{"compound": "otherwise bare Si(001)-2×1", "system": "band of the bend of SiH bonded to Ge and two Si (mixed with the motion of the slab's own bonds; the lower in wavenumber of 2 such; one mode per cell) at the reacting site after the step SiH2* → SiH* + H* (bridging neighbouring atoms of two dimers in one row (Si and Ge)), 2.4 nm² cell", "method": "rev-vdW-DF2", "remark": "the product may have lower forms", "harmonic wavenumber [1/cm]": 449}